First-principles data

crystal & space group & functional & remark & highest-frequency Γ mode without LO–TO splitting [cm⁻¹] \\
\hline
orthorhombic In$_{3}$Al$_{2}$PAs$_{4}$ & Imm2 & SevenNet-0 (machine-learned potential) & without LO-TO splitting & 351 \\